Computed values

DFT (PBEsol) run on tetragonal AlZnCuNi(110) surface in P4mm, 8.2 Å thick film finished: surface energy γ = 1.57 J m-2
vdW-DF-cx run on Cu3Au-type SnPt3, Cu_Sn defect, x_Cu = 25% finished: mean density of states in a window of roughly ±0.4 eV centred on E_F = 0.698 states/eV per atom
HSE06 hybrid DFT run on chalcopyrite ZnGeAs2 in I-42d, Pb_Ge defect, 1 out of 10 finished: calculated largest energy gap near the Fermi level = 0.827 eV, calculated HOMO-LUMO energy gap ΔE_HL = 0.827 eV [experimental value: undoped ZnGeAs2 (chalcopyrite, I-42d): band gap = 1.16 eV]
SOGGA run on hexagonal YbCsS2 in P63/mmc, Cl_S defect, 1 out of 16 (remark: doubtful: it includes the strain energy of another functional's geometry) finished: substitutional energy = 0.56 eV
DFT (PBEsol) run on orthorhombic MoTiSi(001) surface in Pnma, 8.0 Å thick film finished: calculated bandgap = 0.00 eV
PET-MAD-S 1.6 (machine-learned potential) run on tetragonal PbCa7O4Po4 in I-42m finished: shear modulus (VRH average) = 16.41 GPa, polycrystalline Young's modulus (Hill) = 44.75 GPa, highest Gamma-point phonon wavenumber of the calculated cell = 443.1 cm-1, mixing energy relative to Pb2OPo and Ca2OPo in the P4/nmm structure = 31.22 meV/atom, Poisson's ratio (Voigt–Reuss–Hill average) = 0.363, longitudinal sound velocity v_l (polycrystalline) = 3.599 km s⁻¹
HISS run on CuSnSb in F-43m finished: calculated bandgap = 0.00 eV
r²SCAN+SOC run on monoclinic Ge2SbTe4(110) surface in C2/m, 3.9 Å thick film (remark: doubtful: it includes the strain energy of another functional's geometry) finished: surface energy γ = 0.19 J m-2